DFT results

| Crystal | System | Theory | Remark | Result |
|---|---|---|---|---|
| isolated slab with 6 metal-atom layers built from bulk P21/c HfO$_{2}$ in the (001) orientation | with 1 H2O taken up on each face per 26 Å² cell | one-shot HSE06 on r²SCAN+rVV10 orbitals and geometries | not checked against measurements | energy relative to the bulk monoclinic (P21/c) phase and free H2O at 0 K 126.9 meV per cation |
| slab model of the tetragonal ZrO$_{2}$ (112) surface (P42/nmc, free-standing, 8 cation layers) | indexed on a 3.6 × 3.6 × 5.2 Å cell, with 3 H2O taken up on each face per 37 Å² cell | r²SCAN+rVV10 | not checked against measurements; it may have no barrier to the lower form; only metastable | energy relative to the bulk monoclinic (P21/c) phase and free H2O at 0 K 8.2 meV per cation; energy above the lowest structure found for this film 64 meV per cation |
| slab model of the tetragonal Hf$_{0.5}$Zr$_{0.5}$O$_{2}$ (100) surface (P42/nmc, free-standing, 8 cation layers) | indexed on a 3.6 × 3.6 × 5.2 Å cell, Hf and Zr in alternate planes, with 3 H2O taken up on each face per 37 Å² cell | LDA on r²SCAN+rVV10 geometries | not checked against measurements; it may have no barrier to the lower form; only metastable | energy relative to the bulk monoclinic (P21/c) phase and free H2O at 0 K -64.7 meV per cation |